Calculated properties

1. beta-Ga2O3 in C2/m, Mg on Ga's site, charge -1, at a 6-fold site of Ga, Cs symmetry: HSE06 at r²SCAN's lattice mean distance from Mg to 3 O neighbours (for the defect's Mg) 2.014 Å